According to DFT (PBEsol), Cr₃Al₂B₂ (space group Cmmm) (-1% biaxial strain in the (001) plane) (remark: not the ground state) has a near-Fermi-level density of states (DOS, window half-width ≈ 0.2 eV) of 0.670 states/eV per atom, a spin polarisation in the vicinity of the Fermi level of -12.37 %, a largest atomic spin magnetic moment of 2.049 Bohr magnetons, an E(ε) − E(0) of 2.646 meV/atom and an avg. in-plane stress (+ = tension) of -4.145 GPa.

According to DFT (PBEsol), CaIrGaSn (space group Cmc2₁) (at 0.5 GPa) has a near-Fermi-level density of states (DOS, window half-width ≈ 0.2 eV) of 0.476 states/eV per atom.

According to r²SCAN+SOC, Ta₂RuGe₂ (space group P4/mbm) (on the lattice of Hf2RuGe2) has a near-Fermi-level density of states (DOS, window half-width ≈ 0.2 eV) of 0.367 states/eV per atom.

At the HSE06 hybrid DFT level, Cu₂CoSn (space group R3m) (at 2.5 GPa) shows a near-Fermi-level density of states (DOS, window half-width ≈ 0.2 eV) of 0.202 states/eV per atom, a spin polarisation in the vicinity of the Fermi level of -13.40 % and a largest atomic spin magnetic moment of 1.923 Bohr magnetons.

At the r²SCAN+D3(BJ) level, Zr₂VS₄Te₂ (space group Cm) (+3% shear strain between [010] and [001]) shows a near-Fermi-level density of states (DOS, window half-width ≈ 0.2 eV) of 0.396 states/eV per atom, a spin polarisation in the vicinity of the Fermi level of 70.58 %, a largest atomic spin magnetic moment of 1.535 Bohr magnetons, an E(ε) − E(0) of 1.862 meV/atom and a shear stress τ of 0.801 GPa.

At the r2SCAN meta-GGA level, Ir3RhCo6 (space group P3m1) shows a near-Fermi-level density of states (DOS, window half-width ≈ 0.2 eV) of 0.903 states/eV per atom, a spin polarisation in the vicinity of the Fermi level of -19.17 % and a largest atomic spin magnetic moment of 2.044 Bohr magnetons.

At the DFT (PBEsol) level, BaCdBiBr (space group P4/nmm) shows a near-Fermi-level density of states (DOS, window half-width ≈ 0.2 eV) of 0.138 states/eV per atom.

At the r2SCAN meta-GGA level, Ta2Mo5Co (space group Pmmm) shows a near-Fermi-level density of states (DOS, window half-width ≈ 0.2 eV) of 0.503 states/eV per atom, a spin polarisation in the vicinity of the Fermi level of 4.29 % and a largest atomic spin magnetic moment of 1.649 Bohr magnetons.

According to r2SCAN meta-GGA, HgSn₃TeSe₃ (space group Amm2) (on the lattice of PbSn3TeSe3) has a near-Fermi-level density of states (DOS, window half-width ≈ 0.2 eV) of 0.333 states/eV per atom.

At the r2SCAN meta-GGA level, Ba2CdPb7 (space group P-4m2) shows a near-Fermi-level density of states (DOS, window half-width ≈ 0.2 eV) of 0.462 states/eV per atom.

According to TM, Mg₂ScWO₆ (space group C2/m) (remark: doubtful: a missing or small moment may come from starting with too little spin, or none) has a near-Fermi-level density of states (DOS, window half-width ≈ 0.2 eV) of 0.435 states/eV per atom.

At the DFT-LDA level, MnTaSe₃ (space group P2₁/m) (at 1 GPa) shows a near-Fermi-level density of states (DOS, window half-width ≈ 0.2 eV) of 0.549 states/eV per atom and a largest atomic spin magnetic moment of 3.115 Bohr magnetons.